{"formula": "Ga3AlP4", "sg": "P-43m, cubic", "case": "Mg at the Al position (Mg_Al), an ordered alloy", "xc": "DD-RSH-CAM", "remark": "this method missed its lab check", "highest stable charge [e]": 0.00, "lowest stable charge [e]": -1}
{"formula": "baddeleyite-type hafnia", "case": "defect pair of Y at the Hf position and W at the Hf position (Y_Hf–W_Hf), charge -1, spin 1, about C1 symmetry, nucleus: Hf with 7 O at 2.04 to 2.24 Å, 3.4 Å from the atom with the most spin", "xc": "DD-PBE0 on HSE06 geometries", "remark": "hardly checked against measurements for such a metal; the isotropic part lacks core polarization", "isotropic ¹⁷⁷Hf hyperfine coupling a [MHz]": 8.58, "axial ¹⁷⁷Hf hyperfine coupling b (A∥ = a + 2b) [MHz]": 0.27}
{"formula": "CH3CCH adsorbed on Al-terminated D023-ZrAl3(110)", "xc": "rev-vdW-DF2", "remark": "this method missed its lab check", "adsorption energy (negative if bound) [eV]": -2.37, "formation energy (against CH4(g) and H2(g)) [eV]": 2.47}
{"formula": "substitutional gallium (Ga_Si) near the interface in an amorphous SiO2-on-InGaZnO4 stack, both layers amorphous", "case": "1.9 Å into the amorphous SiO2 from interface 1, at a site bonded to 4 O, Fermi level at the VBM of amorphous InGaZnO4, against α-Ga and Si", "xc": "r²SCAN", "remark": "one site in one model; not checked against measurements", "formation energy (charge 0) [eV]": 5.49, "formation energy (charge -1) [eV]": 6.17}
{"formula": "the aqueous reaction HF + Zr(OH)3(OSiF3) → SiF4 + Zr(OH)4", "case": "undissociated molecules at 1 mol/L in pure water, no explicit solvent", "xc": "r2SCAN-D4/SMD//B3LYP-D4", "remark": "checked against only a few measurements; the continuum hydrates HF too weakly", "Gibbs energy of reaction at 25 °C [kJ/mol]": 8.6}
{"formula": "hydroxylated (-111) face of monoclinic-phase ZrO2 bearing 4.5 bridging OH groups per square nanometer", "case": "surface Zr atom (bonded to 6 O, and to S of the adsorbate; 1.6 Å below the adsorbate-free surface's top heavy atom) beside intact adsorbed HexSH, coverage 0.75 per nm²", "xc": "HSE06 ΔSCF on r2SCAN+rVV10 geometries", "remark": "its lab check passed, but had no case like this; its calibration, in a metal, may not carry over; at best metastable, as a reacted form is lower; less sure for a transition metal in a compound", "core-level Zr 3d5/2 binding energy (from the vacuum level of the adsorbate-free surface, calibrated to one measured line) [eV]": 185.83}
{"formula": "complex formed between MoOCl3 and SiCl3 prior to the gas-phase abstraction yielding MoOCl2 and SiCl4", "case": "triplet", "xc": "PW6B95-D3(BJ)//ωB97X-D3(BJ)", "remark": "not checked against measurements", "enthalpy at 298 K relative to the separated reactants [kJ/mol]": -55.3}
{"formula": "Cu on Ni sites at the coincidence-matched bcc Ta(110)/NiAl(110) interface", "case": "one solute atom per 0.70 nm², matched at 2:3 surface cells, rotated by 0°, Ta strained by 0.1% and 0.1%", "xc": "GGA-PBEsol", "remark": "not checked against measurements; an idealized interface, with no sites tried inside the Ta", "segregation energy from a substitutional site in bulk NiAl (negative if bound) (most stable site) [eV]": -0.08}